{"formula": "methylated a-SiO2 slab modeling SiOCH, bearing 2.8 Si-CH3 groups and 1.4 OH groups per nm²", "case": "reaction O-H* + Ti(NMe2)4 → O-Ti(NMe2)3* + HNMe2 (Ti(NMe2)4 = tetrakis(dimethylamido)titanium), 1.45 nm² cell, gas at 10 Pa", "xc": "transition-state theory on ωB97M-V//r²SCAN+rVV10", "remark": "r2SCAN+rVV10 missed its lab check on sticking probabilities; an upper limit; no saddle was found; one patch of a glass that a learned potential made; the slab may have a lower form", "log10 of the net rate per site in s⁻¹, ignoring competing reactions (150 °C)": 4.2, "log10 of the net rate per site in s⁻¹, ignoring competing reactions (250 °C)": 4.2, "log10 of the net rate per site in s⁻¹, ignoring competing reactions (350 °C)": 4.1, "log10 of the net rate per site in s⁻¹, ignoring competing reactions (450 °C)": 4.1}
{"formula": "aqueous conversion of [In(C2O4)2(H2O)2]⁻ (octahedral, singlet, ligand bound by 4 carboxyl O) to [In(C2O4)2(H2O)3]⁻ (pentagonal bipyramidal, singlet, ligand bound by 4 carboxyl O)", "case": "balanced by liquid water; ligand, in any protonation state: oxalate", "xc": "ωB97M-V/SMD//B3LYP-D4 with 12 explicit outer waters and a learned potential's vibrations", "remark": "not checked against measurements; unsure by about 10 kJ/mol", "standard Gibbs energy change at 25 °C [kJ/mol]": 1.0}